Simulation summary

[HISS] substitutional F at the O site in low-density amorphous InGaZnO4 (ρ = 4.75 g/cm³), 3-fold O site, pre-defect distances 1.86/1.89 Å to Ga and 2.23 Å to In (remark: a learned potential made the glass; not checked against measurements; one site in one model): Fermi level, counted upwards from the conduction band minimum, at which the ion takes two electrons and parts into a neutral O vacancy and a distant ion (charge +1) = 0.18 eV